Simulation summary

Compound  Symmetry  Theory  Remark  Result
Er1 Fe1 Zn2  C2  DFT (r2SCAN)  4f moments left out; the magnetic order is undecided  magnetic moment per atom 0.1 μB per atom
(ClO2F)2·HF  P1  hybrid DFT (HSE06)  -  calculated bandgap energy 4.8 eV
ZrNbMn3Ga  P-3m1  DFT (r2SCAN)  -  bulk elastic modulus 97 GPa
Sr5O4  I4/m  DFT (r2SCAN)  -  magnetic moment per atom 0.0 μB per atom
B3 Ni5  P1̄  DFT (r2SCAN)  -  density 8.04 g/cm^3; energy relative to competing phases 1 meV per atom; cohesive energy Ec 5.51 eV per atom; electronic density of states at the Fermi level N(EF) 0.46 per eV per atom
Ga2 H4 K3 Mn1 O10  P1  DFT (r2SCAN)  -  volume 14 A^3/atom
Co3 Ga2 Zr1  P3̄m1  DFT (r2SCAN)  -  density 8.52 g/cm^3; energy relative to competing phases 36 meV per atom; cohesive energy Ec 4.58 eV per atom; electronic density of states at the Fermi level N(EF) 0.28 per eV per atom
N4 Nb3 Ti1  Pm3̄m  DFT (r2SCAN)  -  density 7.60 g/cm^3; energy relative to competing phases 178 meV per atom; cohesive energy Ec 6.70 eV per atom; electronic density of states at the Fermi level N(EF) 0.46 per eV per atom
Mn3IrSn  P213  DFT (r2SCAN)  -  largest site-resolved magnetic moment 3.98 μB; Js 0.00 T; absolute spin polarisation at the Fermi level 0.00 %; FM stabilisation energy against the most favourable competing order -16 meV per magnetic atom
Nb4 Te4 V1  P2/m  DFT (r2SCAN)  -  bulk elastic modulus 56 GPa
Ag1 Fe2 Pd1  P4/mmm  DFT (r2SCAN)  -  energy relative to competing phases -7 meV per atom; electronic density of states at the Fermi level N(EF) 0.38 per eV per atom
V3O4  C2/c  r2SCAN+U  not an altermagnet  current spin polarization along the optimal direction 0.00 %; largest altermagnetic splitting between spin-up and spin-down bands 0.00 eV; avg. altermagnetic splitting ΔE_avg 0.000 eV